Simulation summary

formula  space group  case  theory  remark  result
Hf2ZnCd  P4/mmm  -  optB88-vdW  -  energy of formation -0.11 eV/atom
Co2P2SeS  P21  -  HSEsol  -  shear modulus (Hill average) 143.3 GPa; Young's modulus (Hill average) 333.5 GPa; highest zone-centre vibration of the computed cell 491.1 cm⁻¹; energy of mixing from CoPSe and CoPS in the P213 structure 15.25 meV/atom; Poisson's ratio (Hill average) 0.164; longitudinal speed of sound in a polycrystal 7.677 km/s
ScRuCo2C  P4/mmm  -  r2SCAN  -  energy of formation -0.28 eV/atom
LiTi2IO6  R3, no. 146  -  r2SCAN+rVV10  -  mean electron mass 1.18 m_e
TaTi5C3  R3, no. 146  -  HSE06  doubtful: it includes the strain energy of another functional's geometry  energy of formation -0.74 eV/atom
CaMgSi (calcium magnesium silicide)  P4/nmm, no. 129  -  PET-OMAD-S (machine-learned potential)  without LO-TO splitting  top optical phonon 310 cm-1
Mg4Zn3O7  I4/mmm  -4.5% biaxial strain in the (001) plane  PBEsol  -  energy relative to the unstrained cell 43.76 meV/atom; mean in-plane stress, positive in tension -17.99 GPa
double perovskite Ba2MgMoO6  -  -  WC  -  energy of formation -2.72 eV/atom